According to HSE06 ΔSCF on r2SCAN+rVV10 geometries, a Cl atom (bonded to Ti, and to 2 Hf of the surface) of intact adsorbed TiCl4 on bare monoclinic HfO2(001) (coverage 0.95 per nm²) (remark: its lab check passed, but had no case like this; the surface is metastable, as it has a lower form; at best metastable, as a reacted form is lower) has a BE(Cl 2p3/2) relative to E_vac of the surface prior to adsorption (single-line experimental calibration) of 204.98 eV.
According to HSE06 ΔSCF on r2SCAN+rVV10 geometries, a Cl atom (bonded to H, and to Al of the surface; donating an H bond to F) of intact adsorbed HCl on AlN(0001) with 3/4 ML of F (1 ML = one per top-layer Al atom) (θ = 1.00 nm⁻²) (remark: its lab check passed, but had no case like this; the slab has an unscreened polarization field; the slab's own field lowers the top's lines by roughly 0.55 eV against the substrate's; at best metastable, as a reacted form is lower; a bond of the surface opens) has a BE(Cl 2p3/2) relative to E_vac of the surface prior to adsorption (single-line experimental calibration) of 206.71 eV.